Simulation summary

Cl/Mo(110) at a coverage of 3.6 atoms/nm², recoil ejection of MoCl from the surface, outward-normal kick to the whole MoCl group incl. shared ligands, 10 Mo-Mo and 2 Cl-Mo bonds to the surface, Mo 1.92 Å below the highest atom, 0.84 nm² cell, 0 K, single trajectory at 9.604 eV recoil
functional: r2SCAN molecular dynamics
kinetic energy of the MoCl along the normal (at 15.01 fs): 8.38 eV
kinetic energy of the MoCl along the normal (at 30.72 fs): 6.68 eV
kinetic energy of the MoCl along the normal (at 48.08 fs): 5.14 eV
kinetic energy of the MoCl along the normal (at 64.49 fs): 4.13 eV
kinetic energy of the MoCl along the normal (at 86.3 fs): 3.03 eV
kinetic energy of the MoCl along the normal (at 113.36 fs): 2.04 eV